Computed values

Crystal  System  Method  Remark  Result
polar orthorhombic (Pca21) Hf0.5Zr0.5O2 with Te on 12.5% of the cation sites  stress-free, one quasi-random Hf14Zr14Te4O64 cell, uniform polarization reversal with the polar and spacer layers swapping roles  HSE06 on r2SCAN+rVV10 geometries  another path to the same state is lower  calculated energy band gap (at the transition state) 4.16 eV
Zn-doped m-Hf0.5Zr0.5O2 (P21/c), 6.25 cat% Zn, with 3.12% compensating O vacancies  zero stress, one Hf15Zr15Zn2O62 special quasirandom structure (SQS)  r2SCAN+rVV10  not checked against measurements  calculated energy band gap (counting any defect levels) 3.88 eV
polar orthorhombic (Pca21) ZrO2 with Y on 3.12% of the cation sites, Ga on 3.12% of the cation sites and compensating vacancies on 1.56% of the O sites  stress-free, one quasi-random Zr30YGaO63 cell  HSE06 on r2SCAN+rVV10 geometries  not checked against measurements  calculated energy band gap (counting any defect levels) 5.09 eV
Y-doped tetragonal (P42/nmc) HfO2 with Y on 12.5% of cation sites and compensating vacancies on 3.12% of O sites  zero stress, one Hf28Y4O62 special quasirandom structure (SQS)  r²SCAN  not checked against measurements; the tetragonal cell is distorted, and is tetragonal only on average  calculated energy band gap (counting any defect levels) 4.87 eV
polar orthorhombic (Pca21) HfO2 with Gd on 6.25% of the cation sites and compensating vacancies on 1.56% of the O sites  (001) film at 0% biaxial strain, one quasi-random Hf30Gd2O63 cell  r²SCAN  not checked against measurements; 4f levels left out  calculated energy band gap (counting any defect levels) 3.88 eV
180° wall between polar domains on the (31-40) plane of wurtzite GaN  IDB* structure, kink-kink separation 3.5 cells, kink-mediated wall motion using the existing kinks, ε_biax = +3% (⊥ polar axis)  HSE06 on r2SCAN+rVV10 geometries  not checked against measurements; small changes of the gap are unreliable  calculated energy band gap (of a single domain, on the supercell's k-mesh) 2.80 eV; calculated energy band gap (with the walls, on the supercell's k-mesh) 2.77 eV; valence band maximum relative to that of a single domain 0.04 eV; CBM shift with respect to the single domain 0.01 eV
antipolar Pbca-Hf0.5Zr0.5O2 with 3.12% O-site vacancies that are not charge-compensated  zero stress, one Hf16Zr16O62 special quasirandom structure (SQS)  GGA-PBEsol  not checked against measurements  calculated energy band gap (counting any defect levels) 1.42 eV
gadolinium-doped wurtzite AlN (8.33% of cation sites)  (0001) growth plane, +1% biaxial strain, disorder represented by a single quasi-random Al44Gd4N48 supercell  DFT-LDA  the same calculation in HSE06 missed its lab check; 4f levels left out  calculated energy band gap (counting any defect levels) 3.55 eV
rutile phase of TiO2  P42/mnm phase, (001) film, biaxial strain of -3%  r2SCAN+rVV10  not checked against measurements  calculated energy band gap 2.27 eV
rutile TiO2 with 2 Y for Ti and 2 F for O in 8 formula units  lowest arrangement found, stress-free, space group P1  DFT-LDA  not checked against measurements; the rutile cell is partly reconstructed  calculated energy band gap 2.71 eV
wurtzite-structure Al0.75Sc0.25N with 6.25% anion-site occupancy by oxygen and 2.08% charge-compensating metal-site vacancies  (0001) growth plane, +3% biaxial strain, disorder represented by a single quasi-random Al35Sc12N45O3 supercell  r²SCAN  the same calculation in HSE06 missed its lab check  calculated energy band gap (counting any defect levels) 3.46 eV
wurtzite GaN with In on 16.7% of the cation sites  (0001) film at 0% biaxial strain, one quasi-random Ga40In8N48 cell  HSE06 on r2SCAN+rVV10 geometries  this method missed its lab check  calculated energy band gap (counting any defect levels) 2.63 eV
wurtzite Al0.75Sc0.25N with Y on 16.7% of the cation sites  (0001) film at +2% biaxial strain, one quasi-random Al28Sc12Y8N48 cell, uniform polarization reversal through the layered hexagonal structure  HSE06 on r2SCAN+rVV10 geometries  -  calculated energy band gap (at the transition state) 2.39 eV
beryllium-doped wurtzite ZnO (4.17% of cation sites)  zero stress, single Zn46Be2O48 SQS, homogeneous polarization switching via the nonpolar h-BN-like phase  HSE06 on r2SCAN+rVV10 geometries  -  calculated energy band gap (at the transition state) 2.86 eV
perovskite-phase LaLuO3  P21/m phase, (001) film, biaxial strain of +1%  DD-PBE0 on r2SCAN+rVV10 geometries  not checked against measurements; 4f levels left out  calculated energy band gap 6.98 eV
wurtzite GaN with B on 4.17% of the cation sites  (0001) film at +3% biaxial strain, one quasi-random Ga46B2N48 cell  r²SCAN  the same calculation in HSE06 missed its lab check  calculated energy band gap (counting any defect levels) 2.10 eV
non-polar orthorhombic (Pbcn) HfO2 with Zr on 75% of the cation sites, with the dopants filling adjacent cation planes in turn, normal to the polar phase's b axis  Zr24Hf8O64 cell at its equilibrium lattice parameters  r²SCAN  -  calculated energy band gap (counting any defect levels) 5.06 eV
zinc blende Al0.67Sc0.33N doped with 25% Ga on the cation sites  zero stress, one Al20Sc16Ga12N48 special quasirandom structure (SQS)  HSE06 on r2SCAN+rVV10 geometries  this method missed its lab check  calculated energy band gap (counting any defect levels) 4.10 eV
h-BN-like AlN with 25% Sc substitution on the cation sublattice, layers constrained to be planar  film constrained in plane to the (0001) net of the wurtzite phase, equibiaxial strain -1%, alloy modeled by one Al36Sc12N48 SQS  HSE06 on r2SCAN+rVV10 geometries  this method missed its lab check  calculated energy band gap (counting any defect levels) 2.81 eV
Ce-doped t-HfO2 (P42/nmc) at 6.25% of cation sites, with dopants filling successive neighbouring cation planes perpendicular to the polar-phase c axis  Hf30Ce2O64 cell at its equilibrium lattice parameters  HSE06 on r2SCAN+rVV10 geometries  not checked against measurements  calculated energy band gap (counting any defect levels) 4.18 eV
rs-MgO (16-f.u. supercell, 2 Mg replaced with Be)  single SQS, (001) film under -2% biaxial strain, space group P1  DD-PBE0 on r2SCAN+rVV10 geometries  not checked against measurements  calculated energy band gap 8.14 eV
ZrO2 in the polar orthorhombic Pca2_1 structure with Al replacing 3.12% and Ga replacing 3.12% of the cations, charge-balanced by vacancies on 1.56% of the O sites  zero stress, single Zr30AlGaO63 SQS cell, homogeneous polarization switching with polar and spacer layers interchanged  HSE06 on r2SCAN+rVV10 geometries  -  calculated energy band gap (at the transition state) 5.09 eV
ZrO2:Sc,F (Pbcn, Sc cation fraction 12.5%, F anion fraction 6.25%)  zero stress, one Zr28Sc4O60F4 special quasirandom structure (SQS)  r2SCAN+rVV10  not checked against measurements  calculated energy band gap (counting any defect levels) 4.98 eV
barium-doped HfO2 in the polar Pca2_1 phase, Ba on 3.12% of cation sites with compensating V_O on 1.56% of O sites  (111) film under -1% biaxial strain, one quasirandom Hf31BaO63 supercell, lowest of the unconstrained polarization-reversal paths found, 32 f.u. reversed  HSE06 on r2SCAN+rVV10 geometries  -  calculated energy band gap (at the transition state) 5.64 eV
magnesium-doped wurtzite ZnO (33.3% of cation sites)  (0001) growth plane, -2% biaxial strain, disorder represented by a single quasi-random Zn32Mg16O48 supercell  DFT-LDA  the same calculation in HSE06 missed its lab check  calculated energy band gap (counting any defect levels) 1.57 eV
wurtzite-structure AlN containing 4.17 at.% magnesium and 4.17 at.% hafnium relative to total cations  zero stress, one Al44Mg2Hf2N48 special quasirandom structure (SQS)  HSE  this method missed its lab check  calculated energy band gap (counting any defect levels) 5.19 eV
P21/c HfO2 co-doped with 3.12% Gd and 3.12% Sc on the cation sublattice, charge-compensated by vacancies on 1.56% of O sites  zero stress, one Hf30GdScO63 special quasirandom structure (SQS)  HSE  not checked against measurements; 4f levels left out  calculated energy band gap (counting any defect levels) 5.29 eV
perovskite-phase BaSnO3  (001) film at 0% biaxial strain, space group Pm-3m  HSE06 on r2SCAN+rVV10 geometries  not checked against measurements  calculated energy band gap 2.63 eV
indium-doped ZrO2 in the polar Pca2_1 phase, In on 6.25% of cation sites with compensating V_O on 1.56% of O sites  (001) growth plane, -2% biaxial strain, disorder represented by a single quasi-random Zr30In2O63 supercell  HSE06 on r2SCAN+rVV10 geometries  not checked against measurements  calculated energy band gap (counting any defect levels) 4.95 eV
Hf0.5Zr0.5O2 (Pca2₁)  in-plane lattice fixed to the polar phase's (111) plane at -1% biaxial strain, most stable orientation of this phase, one Hf16Zr16O64 special quasirandom structure  GGA-PBEsol  not checked against measurements  calculated energy band gap 4.04 eV
polar orthorhombic Hf0.5Zr0.5O2 (space group 29) with a cation-site Ge fraction of 6.25%  (001)-oriented film at -1% epitaxial strain, biaxial, one Hf15Zr15Ge2O64 special quasirandom structure, uniform switching through the Pbcm phase, oxygen ions passing through the cation planes  HSE06 on r2SCAN+rVV10 geometries  -  calculated energy band gap (at the transition state) 5.28 eV
perovskite SrTiO3  (110) film at -3% biaxial strain, space group Imm2  DD-PBE0 on r2SCAN+rVV10 geometries  not checked against measurements  calculated energy band gap 3.43 eV